Calculated properties

* amorphous indium gallium zinc oxide with an atomic ratio of In:Ga:Zn = 3:2:1, O atom (bonded to 3 In and 1 Ga; 3.45 Å from the defect) at interstitial H (charge +1; as a hydroxyl; nearest metals Ga at 2.4 Å, In at 2.6 Å, Ga at 2.7 Å, Ga at 2.7 Å and In at 3.2 Å): r2SCAN (remark: not checked against measurements; a learned potential made the glass; without the cell's charged background, about 0.2 eV higher per unit of positive charge; with the core hole its sign may differ) initial-state O 1s binding-energy shift (relative to its element's mean in the defect-free film) -0.29 eV, initial-state O 1s binding-energy shift (relative to the same atom without the defect) 0.34 eV
* amorphous In-Ga-Zn oxide (In:Ga:Zn = 2:3:1), O atom (bonded to 1 Ga and 2 Zn; to 1 In, 1 Ga and 2 Zn without the defect; 3.14 Å from the defect) at interstitial H (charge -1; as a hydroxyl; nearest metals Ga at 2.3 Å, Zn at 2.5 Å, In at 2.6 Å, Ga at 3.1 Å and In at 3.1 Å): r2SCAN (remark: not checked against measurements; a learned potential made the glass; metals trap two of the electrons, and in HSE06 such forms are almost never as stable as charge +1; includes a lasting rearrangement of the glass; without the cell's charged background, about 0.2 eV higher per unit of positive charge; with the core hole its sign may differ) initial-state O 1s binding-energy shift (relative to its element's mean in the defect-free film) -0.18 eV, initial-state O 1s binding-energy shift (relative to the same atom without the defect) -0.88 eV
* amorphous Ga-Zn-O with Ga:Zn = 1:2, O atom (bonded to 2 Ga and 2 Zn; 3.75 Å from the defect) at an O vacancy (charge +2; the missing O was bonded to 4 Zn; nearest metals Zn at 2.4 Å, Zn at 2.5 Å, Zn at 2.7 Å, Zn at 2.8 Å and Zn at 3.2 Å): r2SCAN (remark: not checked against measurements; a learned potential made the glass; without the cell's charged background, about 0.2 eV higher per unit of positive charge; with the core hole its sign may differ) initial-state O 1s binding-energy shift (relative to its element's mean in the defect-free film) 0.17 eV, initial-state O 1s binding-energy shift (relative to the same atom without the defect) 0.08 eV
* amorphous In-Ga-O with In:Ga = 1:2, O atom (bonded to 2 In and 2 Ga; 3.92 Å from the defect) at interstitial H (charge -1; as a hydroxyl; nearest metals Ga at 2.4 Å, In at 2.8 Å, Ga at 2.9 Å, Ga at 3.1 Å and Ga at 3.4 Å): r2SCAN (remark: not checked against measurements; a learned potential made the glass; metals trap two of the electrons, and in HSE06 such forms are almost never as stable as charge +1; without the cell's charged background, about 0.2 eV higher per unit of positive charge; with the core hole its sign may differ) initial-state O 1s binding-energy shift (relative to its element's mean in the defect-free film) 0.37 eV, initial-state O 1s binding-energy shift (relative to the same atom without the defect) 0.06 eV